Calculated properties

formula & symmetry & case & functional & lattice constant a [Å] & lattice constant c [Å] & mean distance from the doped site to its 12 nearest neighbours [Å] & change in volume per atom [%] \\
\hline
V2AlC MAX phase & P63/mmc & Sn substituting for Al, 1 in 8 & r2SCAN & 2.906 & 13.13 & 2.836 & 1.474 \\